Simulation summary

compound & system & functional & remark & net Si atom uptake per ALD cycle at 300 °C [atoms/nm²] & net Ti atom uptake per ALD cycle at 300 °C [atoms/nm²] & net Si atom uptake per ALD cycle at 400 °C [atoms/nm²] & net Ti atom uptake per ALD cycle at 400 °C [atoms/nm²] \\
\hline
two-step thermal ALD of TiSi2 (TiI4 → SiH4) on the Si-terminated (021) face of C49-TiSi2 (axis convention a < c < b) & doses: 10 Pa for 2 s then 100 Pa for 10 s, with 5 s purges & a mean-field microkinetic model on r²SCAN+rVV10//rev-vdW-DF2 (worse than guessing on published processes) & this model missed its lab check; some by-products' volatility is assumed; self-limited growth & 0.44 & 0.22 & 1.6 & 0.81 \\